Relaxed structures from a DFT study of Al on C's site at the 30° Shockley partial in C (Fd-3m)

They can include metastable forms and reference structures, such as a clean host or a free molecule. Learned potentials proposed many of the starting structures, and made any amorphous part.

The defect in the dipole's cell (AlC575, charge +1), relaxed in r2SCAN:
576
Lattice="13.4648 -12.3769 0.6472 12.7765 12.3769 -0.4994 0 0 10.0687" pbc="T T T"
C 7.86 4.345 -0.157
C 7.863 5.905 -0.172
C 10.813 3.85 -0.056
C 16.62 4.384 -0.079
C 12.258 5.909 -0.052
C 16.61 5.915 -0.088
C 9.333 6.424 -0.104
C 18.055 6.432 -0.13
C 9.351 7.978 -0.08
C 9.402 1.78 -0.024
C 13.773 1.801 0.008
C 10.848 2.308 -0.017
C 15.208 2.323 -0.016
C 15.179 3.862 -0.047
C 12.267 4.367 -0.044
C 13.712 6.421 -0.049
C 13.722 7.961 -0.032
C 10.827 8.486 -0.035
C 15.172 8.47 -0.042
C 10.876 10.031 0.021
C 15.196 10.01 -0.005
C 12.342 10.545 0.038
C 8.116 -0.294 0.133
C 12.395 -0.261 0.082
C 9.507 0.235 0.076
C 8.141 -1.855 0.206
C 18.374 -4.41 0.312
C 6.736 -3.942 0.312
C 6.735 -2.455 0.303
C 5.28 -4.429 0.374
C 19.845 -4.032 0.41
C 3.853 -1.861 0.469
C 3.886 -0.283 0.562
C 2.506 0.249 0.627
C 21.616 -1.682 0.708
C 2.629 1.813 0.746
C 25.887 -0.262 0.769
C 24.47 0.269 0.808
C 4.129 2.312 0.807
C 21.585 -0.184 0.903
C 4.159 3.857 0.867
C 21.673 2.393 0.996
C 21.684 3.915 1.009
C 5.642 4.347 0.982
C 20.235 1.904 1.114
C 8.609 3.837 1.142
C 18.789 4.412 1.108
C 18.783 5.932 1.105
C 7.133 6.411 1.067
C 6.026 -0.438 1.202
C 7.182 1.742 1.156
C 15.946 1.814 1.243
C 8.639 2.29 1.189
C 17.374 2.345 1.197
C 13.002 3.854 1.223
C 17.351 3.881 1.166
C 10.072 4.361 1.181
C 14.449 4.371 1.213
C 10.066 5.91 1.173
C 14.438 5.909 1.205
C 11.529 6.422 1.203
C 15.885 6.422 1.184
C 11.545 7.968 1.224
C 15.89 7.955 1.195
C 13.006 8.479 1.239
C 14.573 -0.255 1.328
C 18.899 -0.199 1.302
C 11.656 0.251 1.332
C 16.003 0.271 1.299
C 11.592 1.794 1.265
C 13.035 2.313 1.256
C 13.045 10.023 1.285
C 14.498 10.536 1.283
C 11.754 -10.538 1.39
C 13.209 -10.027 1.39
C 13.241 -8.484 1.433
C 14.702 -7.977 1.449
C 13.233 -3.86 1.44
C 13.196 -2.318 1.405
C 10.286 -1.817 1.417
C 14.635 -1.799 1.395
C 10.226 -0.273 1.36
C 7.346 0.2 1.353
C 10.353 -7.957 1.472
C 10.354 -6.425 1.481
C 14.711 -6.432 1.467
C 11.801 -5.913 1.461
C 16.174 -5.926 1.497
C 11.787 -4.375 1.451
C 16.166 -4.374 1.485
C 8.886 -3.883 1.496
C 17.629 -3.863 1.528
C 8.86 -2.345 1.464
C 17.585 -2.301 1.478
C 20.229 0.432 1.474
C 19.117 -6.468 1.625
C 7.457 -5.936 1.559
C 7.45 -4.416 1.556
C 6.009 -1.91 1.551
C 20.602 -4.412 1.698
C 4.558 -3.917 1.657
C 4.574 -2.393 1.673
C 18.947 -1.692 1.664
C 22.095 -3.874 1.811
C 4.738 0.211 1.796
C 22.195 -2.311 1.904
C 1.788 -0.271 1.868
C 0.37 0.259 1.906
C 23.664 -1.822 1.964
C 23.761 -0.248 2.059
C 22.385 0.308 2.125
C 4.865 1.762 2.062
C 22.402 1.87 2.207
C 6.385 2.242 2.307
C 6.386 3.816 2.29
C 20.961 4.426 2.292
C 19.506 2.452 2.361
C 19.504 3.939 2.352
C 7.862 4.342 2.365
C 16.622 4.383 2.437
C 7.863 5.9 2.351
C 16.612 5.916 2.429
C 9.333 6.424 2.415
C 18.058 6.432 2.387
C 9.348 7.98 2.435
C 18.114 0.303 2.54
C 9.393 1.779 2.497
C 13.776 1.801 2.525
C 18.095 1.86 2.454
C 10.844 2.306 2.501
C 15.212 2.322 2.501
C 10.812 3.849 2.462
C 15.181 3.862 2.47
C 12.266 4.366 2.473
C 12.258 5.909 2.466
C 13.713 6.422 2.469
C 13.724 7.963 2.485
C 10.827 8.485 2.488
C 15.177 8.473 2.475
C 15.21 10.015 2.511
C 13.915 -10.55 2.636
C 12.402 -0.261 2.598
C 16.725 -0.24 2.581
C 9.467 0.237 2.607
C 13.834 0.258 2.577
C 10.886 10.032 2.551
C 12.344 10.545 2.568
C 11.056 -10.006 2.678
C 15.387 -10.038 2.659
C 11.075 -8.471 2.712
C 15.424 -8.494 2.709
C 12.523 -7.964 2.702
C 12.529 -6.425 2.716
C 13.982 -5.916 2.719
C 9.617 -4.387 2.742
C 13.968 -4.374 2.709
C 11.056 -3.865 2.71
C 15.42 -3.86 2.721
C 11.023 -2.325 2.677
C 15.375 -2.316 2.681
C 8.118 -1.837 2.728
C 12.457 -1.805 2.653
C 16.805 -1.788 2.698
C 8.024 -0.302 2.662
C 16.898 -7.993 2.758
C 8.184 -6.435 2.794
C 16.91 -6.44 2.776
C 9.629 -5.918 2.753
C 18.382 -5.933 2.843
C 18.38 -4.367 2.824
C 6.717 -3.9 2.833
C 6.701 -2.354 2.824
C 5.278 -4.42 2.892
C 19.858 -3.845 2.894
C 19.864 -2.266 2.869
C 3.888 -1.86 2.984
C 21.424 -1.769 3.124
C 3.992 -0.302 3.067
C 2.553 0.245 3.127
C 20.276 0.432 3.173
C 25.879 -0.261 3.301
C 21.596 -0.213 3.331
C 24.461 0.272 3.339
C 2.642 1.81 3.257
C 4.135 2.306 3.319
C 4.164 3.858 3.38
C 20.259 1.905 3.538
C 21.682 2.402 3.495
C 21.688 3.919 3.523
C 5.645 4.352 3.496
C 18.788 4.414 3.635
C 18.782 5.933 3.629
C 7.123 6.439 3.566
C 7.161 1.734 3.683
C 8.632 2.284 3.709
C 17.371 2.346 3.72
C 8.605 3.833 3.66
C 13.002 3.855 3.739
C 17.35 3.883 3.688
C 10.07 4.36 3.699
C 14.448 4.371 3.729
C 10.064 5.909 3.69
C 14.438 5.909 3.721
C 11.529 6.422 3.721
C 15.884 6.422 3.701
C 11.544 7.966 3.741
C 15.889 7.953 3.714
C 18.968 -0.199 3.761
C 11.659 0.251 3.84
C 15.996 0.269 3.828
C 11.593 1.795 3.78
C 15.945 1.814 3.765
C 13.034 2.314 3.772
C 13.007 8.478 3.756
C 13.049 10.022 3.801
C 14.503 10.536 3.798
C 11.753 -10.537 3.913
C 13.208 -10.026 3.911
C 13.193 -2.318 3.924
C 10.287 -1.817 3.928
C 14.63 -1.8 3.917
C 10.232 -0.272 3.866
C 14.569 -0.255 3.852
C 7.27 0.199 3.937
C 13.24 -8.483 3.951
C 10.354 -7.955 3.989
C 14.702 -7.974 3.967
C 10.355 -6.424 3.999
C 14.712 -6.43 3.984
C 11.801 -5.912 3.979
C 16.176 -5.92 4.015
C 11.787 -4.375 3.969
C 16.166 -4.37 4.002
C 8.887 -3.883 4.007
C 13.231 -3.86 3.958
C 17.632 -3.849 4.041
C 8.861 -2.346 3.975
C 17.599 -2.296 3.988
C 19.075 -1.74 4.02
C 19.119 -6.456 4.138
C 7.457 -5.936 4.069
C 7.451 -4.417 4.063
C 20.597 -4.366 4.206
C 4.554 -3.92 4.18
C 4.564 -2.4 4.209
C 5.984 -1.907 4.161
C 22.079 -3.867 4.326
C 22.115 -2.312 4.393
C 1.8 -0.272 4.375
C 4.659 0.218 4.379
C 0.38 0.259 4.413
C 23.614 -1.814 4.456
C 5.971 -0.435 4.526
C 23.699 -0.247 4.584
C 22.257 0.301 4.642
C 4.844 1.773 4.59
C 22.358 1.859 4.721
C 6.378 2.255 4.826
C 6.382 3.823 4.806
C 20.962 4.418 4.808
C 19.538 2.353 4.872
C 19.522 3.898 4.864
C 7.858 4.351 4.877
C 7.857 5.916 4.86
C 16.61 5.916 4.945
C 9.329 6.429 4.929
C 18.055 6.433 4.904
C 18.209 0.304 5.029
C 9.402 1.779 5.011
C 13.772 1.802 5.041
C 18.116 1.839 4.964
C 10.847 2.308 5.017
C 15.206 2.324 5.017
C 10.813 3.85 4.978
C 15.179 3.863 4.986
C 12.267 4.367 4.99
C 16.618 4.387 4.953
C 12.258 5.908 4.983
C 13.712 6.421 4.986
C 9.342 7.983 4.95
C 13.723 7.961 5.003
C 10.819 8.487 4.999
C 15.173 8.47 4.992
C 15.199 10.01 5.03
C 12.393 -0.261 5.115
C 16.763 -0.241 5.083
C 9.507 0.235 5.11
C 13.824 0.258 5.094
C 10.861 10.032 5.052
C 12.336 10.546 5.074
C 13.92 -10.55 5.15
C 11.039 -10.017 5.196
C 15.391 -10.038 5.173
C 11.067 -8.476 5.229
C 15.426 -8.494 5.224
C 12.52 -7.968 5.219
C 12.527 -6.427 5.233
C 13.982 -5.916 5.236
C 13.968 -4.373 5.225
C 11.053 -3.865 5.227
C 15.422 -3.858 5.236
C 11.018 -2.325 5.193
C 15.383 -2.313 5.192
C 8.141 -1.855 5.24
C 12.45 -1.805 5.17
C 16.833 -1.786 5.195
C 8.116 -0.294 5.168
C 16.9 -7.992 5.273
C 8.181 -6.434 5.312
C 16.911 -6.439 5.291
C 9.627 -5.918 5.27
C 9.614 -4.385 5.26
C 18.378 -4.362 5.339
C 6.736 -3.942 5.346
C 6.735 -2.455 5.338
C 18.382 -5.928 5.358
C 5.281 -4.428 5.408
C 19.853 -3.831 5.41
C 19.854 -2.253 5.38
C 3.854 -1.861 5.504
C 21.379 -1.768 5.646
C 3.887 -0.283 5.597
C 2.507 0.25 5.662
C 25.882 -0.262 5.804
C 24.462 0.268 5.841
C 2.631 1.814 5.78
C 4.13 2.314 5.841
C 21.506 -0.215 5.91
C 4.161 3.861 5.9
C 21.669 2.391 6.028
C 21.683 3.915 6.043
C 5.643 4.354 6.013
C 20.231 1.91 6.145
C 18.787 4.415 6.141
C 18.782 5.933 6.139
C 7.121 6.44 6.081
C 6.027 -0.438 6.237
C 7.183 1.742 6.19
C 8.639 2.29 6.221
C 17.369 2.355 6.223
C 8.609 3.836 6.173
C 17.348 3.886 6.196
C 10.071 4.362 6.214
C 14.448 4.371 6.247
C 10.064 5.912 6.205
C 14.438 5.909 6.239
C 11.528 6.423 6.236
C 15.885 6.423 6.219
C 15.891 7.955 6.229
C 18.885 -0.195 6.329
C 15.996 0.273 6.327
C 11.592 1.795 6.299
C 15.943 1.817 6.272
C 13.034 2.314 6.29
C 13.002 3.855 6.257
C 11.541 7.968 6.256
C 13.005 8.479 6.272
C 13.044 10.023 6.315
C 14.498 10.536 6.315
C 11.751 -10.54 6.424
C 13.208 -10.028 6.425
C 13.191 -2.317 6.436
C 14.627 -1.799 6.424
C 10.225 -0.273 6.394
C 14.568 -0.253 6.357
C 7.347 0.2 6.386
C 11.655 0.251 6.366
C 13.24 -8.484 6.467
C 10.351 -7.958 6.507
C 14.702 -7.976 6.483
C 10.354 -6.426 6.516
C 14.712 -6.431 6.5
C 11.8 -5.913 6.496
C 16.175 -5.921 6.531
C 11.786 -4.375 6.485
C 16.163 -4.372 6.517
C 8.886 -3.883 6.531
C 13.231 -3.86 6.474
C 8.86 -2.345 6.499
C 17.585 -2.3 6.496
C 10.285 -1.816 6.452
C 19.045 -1.746 6.506
C 20.212 0.437 6.493
C 7.456 -5.935 6.594
C 7.45 -4.416 6.59
C 17.625 -3.85 6.554
C 6.01 -1.91 6.585
C 19.117 -6.455 6.654
C 20.593 -4.365 6.723
C 4.559 -3.917 6.692
C 4.574 -2.394 6.707
C 22.077 -3.869 6.844
C 4.739 0.211 6.83
C 22.112 -2.322 6.906
C 1.787 -0.272 6.901
C 0.369 0.259 6.939
C 23.618 -1.819 6.965
C 23.74 -0.254 7.082
C 22.355 0.279 7.146
C 4.865 1.762 7.096
C 22.39 1.858 7.234
C 6.385 2.242 7.339
C 6.385 3.817 7.321
C 20.959 4.427 7.325
C 19.501 2.456 7.39
C 19.502 3.941 7.385
C 7.861 4.343 7.389
C 7.861 5.901 7.371
C 9.33 6.426 7.446
C 18.058 6.432 7.422
C 18.095 0.329 7.53
C 9.393 1.779 7.53
C 18.083 1.869 7.472
C 10.844 2.306 7.535
C 15.21 2.323 7.534
C 10.812 3.85 7.495
C 15.181 3.863 7.503
C 12.266 4.366 7.507
C 16.621 4.385 7.471
C 12.257 5.909 7.499
C 16.611 5.916 7.463
C 13.713 6.422 7.502
C 9.344 7.983 7.469
C 13.724 7.963 7.518
C 10.822 8.487 7.516
C 15.177 8.473 7.508
C 15.209 10.015 7.544
C 12.401 -0.26 7.632
C 16.711 -0.231 7.603
C 9.468 0.237 7.641
C 13.832 0.259 7.61
C 13.775 1.802 7.558
C 10.872 10.032 7.563
C 12.337 10.545 7.588
C 13.915 -10.55 7.669
C 11.05 -10.014 7.709
C 15.387 -10.037 7.692
C 11.071 -8.474 7.745
C 15.424 -8.494 7.742
C 12.521 -7.967 7.735
C 12.527 -6.427 7.75
C 13.967 -4.374 7.742
C 11.056 -3.865 7.744
C 11.023 -2.325 7.711
C 15.365 -2.312 7.698
C 12.456 -1.805 7.686
C 16.791 -1.785 7.695
C 8.024 -0.302 7.696
C 16.898 -7.993 7.791
C 8.184 -6.435 7.829
C 16.909 -6.44 7.808
C 9.628 -5.918 7.787
C 13.981 -5.916 7.753
C 9.617 -4.386 7.777
C 15.418 -3.858 7.751
C 8.119 -1.836 7.763
C 18.379 -5.931 7.874
C 5.278 -4.42 7.926
C 18.374 -4.366 7.855
C 6.717 -3.899 7.868
C 19.843 -3.837 7.927
C 6.702 -2.354 7.859
C 19.822 -2.251 7.863
C 3.888 -1.86 8.018
C 3.991 -0.303 8.101
C 21.398 -1.769 8.157
C 2.553 0.244 8.16
C 20.257 0.434 8.193
C 25.875 -0.262 8.328
C 2.641 1.808 8.291
C 21.575 -0.218 8.367
C 24.455 0.27 8.366
C 4.134 2.304 8.352
C 4.162 3.854 8.414
C 21.677 2.399 8.525
C 5.643 4.347 8.528
C 20.252 1.904 8.568
C 21.686 3.918 8.554
C 7.129 6.413 8.586
C 18.91 -0.162 8.724
C 7.16 1.735 8.717
C 8.632 2.284 8.742
C 17.37 2.348 8.75
C 8.605 3.834 8.692
C 17.349 3.883 8.723
C 10.07 4.36 8.732
C 18.788 4.413 8.669
C 10.064 5.909 8.722
C 18.782 5.933 8.664
C 15.884 6.422 8.736
C 15.889 7.953 8.748
C 11.594 1.795 8.815
C 15.943 1.816 8.798
C 13.035 2.314 8.806
C 13.003 3.855 8.774
C 14.448 4.371 8.764
C 14.438 5.908 8.756
C 11.529 6.422 8.753
C 11.544 7.967 8.773
C 13.006 8.478 8.788
C 13.045 10.022 8.83
C 14.501 10.536 8.829
C 11.75 -10.539 8.943
C 13.206 -10.027 8.943
C 14.632 -1.799 8.945
C 18.917 -1.642 8.875
C 10.233 -0.271 8.901
C 14.568 -0.254 8.886
C 11.659 0.251 8.875
C 15.992 0.272 8.856
C 13.239 -8.484 8.984
C 10.353 -7.956 9.022
C 14.701 -7.976 9
C 10.355 -6.425 9.033
C 14.711 -6.431 9.017
C 11.801 -5.913 9.013
C 16.174 -5.923 9.048
C 11.787 -4.375 9.003
C 16.166 -4.37 9.035
C 8.887 -3.883 9.042
C 13.232 -3.86 8.992
C 8.862 -2.345 9.01
C 13.194 -2.317 8.957
C 17.552 -2.277 8.975
C 10.288 -1.816 8.963
C 7.27 0.199 8.971
C 7.457 -5.936 9.104
C 7.451 -4.417 9.097
C 17.629 -3.848 9.067
C 19.115 -6.466 9.169
C 20.6 -4.41 9.242
C 4.554 -3.92 9.214
C 4.564 -2.401 9.243
C 5.984 -1.907 9.195
C 22.086 -3.874 9.371
C 22.159 -2.305 9.438
C 1.798 -0.273 9.407
C 4.659 0.217 9.413
C 0.379 0.258 9.445
C 23.638 -1.813 9.474
C 5.97 -0.435 9.56
C 23.707 -0.245 9.61
C 4.843 1.772 9.625
C 22.269 0.314 9.675
C 22.361 1.864 9.75
C 6.382 3.821 9.841
C 20.962 4.416 9.842
C 6.378 2.254 9.86
C 19.538 2.348 9.907
C 19.522 3.895 9.9
C 18.114 1.838 9.999
C 16.759 -0.238 10.118
C 13.827 0.257 10.13
C 18.196 0.307 10.054
C 13.919 -10.551 10.183
C 11.04 -10.015 10.228
C 15.388 -10.041 10.207
C 11.02 -2.325 10.229
C 15.384 -2.311 10.228
C 12.454 -1.805 10.205
C 16.826 -1.779 10.222
C 11.068 -8.475 10.263
C 15.423 -8.499 10.258
C 12.521 -7.967 10.253
C 16.893 -8.003 10.307
C 16.902 -6.456 10.325
C 8.181 -6.435 10.346
C 12.528 -6.426 10.267
C 9.627 -5.918 10.304
C 13.982 -5.916 10.271
C 9.614 -4.386 10.294
C 13.97 -4.372 10.26
C 11.054 -3.865 10.262
C 15.425 -3.857 10.271
Al 19.96 -2.216 10.269
C 18.36 -5.96 10.393
